TASK gives a Ga dangling bond (backed by two As and one O) with Mg in place of the Ga near the interface of Al2O3 on Ga-terminated GaAs(001) (0.7 Å into the GaAs from interface 1, the upper cation-terminated (001) face of GaAs against Al2O3) (remark: one site in one model; shallow levels aren't counted; the defect moves or rebonds away from this site) a charge state stable throughout the band gap of GaAs of 0.00 e.